{"compound": "Ca2NBr", "space_group": "R-3m", "method": "r2SCAN", "electrons per atom (filled shells, N 2p)": 4.9, "band centre from the valence band top (filled shells, N 2p) [eV]": -0.37, "electrons per atom (filled shells, Br 4p)": 5.7, "band centre from the valence band top (filled shells, Br 4p) [eV]": -3.91}
{"compound": "Sr3Rh2Cu", "space_group": "R-3c", "method": "r2SCAN", "electrons per atom (filled shells, Rh 4d)": 8.9, "band centre from the Fermi level (filled shells, Rh 4d) [eV]": -1.59, "electrons per atom (filled shells, Cu 3d)": 9.8, "band centre from the Fermi level (filled shells, Cu 3d) [eV]": -2.72}
{"compound": "Sr2Pd4GaSb3", "space_group": "P-4m2", "method": "r2SCAN", "electrons per atom (filled shells, Sb 5s)": 1.6, "band centre from the Fermi level (filled shells, Sb 5s) [eV]": -9.84, "electrons per atom (filled shells, Sb 5p)": 3.7, "band centre from the Fermi level (filled shells, Sb 5p) [eV]": -3.27}
{"compound": "CsNpI6", "space_group": "R-3m", "method": "r2SCAN+U", "electrons per atom (filled shells, Cs 5p)": 6.0, "band centre from the Fermi level (filled shells, Cs 5p) [eV]": -7.60, "electrons per atom (filled shells, Np 6d)": 2.4, "electrons per atom (filled shells, Np 5f)": 3.9, "band centre from the Fermi level (filled shells, Np 5f) [eV]": -1.39, "electrons per atom (filled shells, I 5p)": 5.2}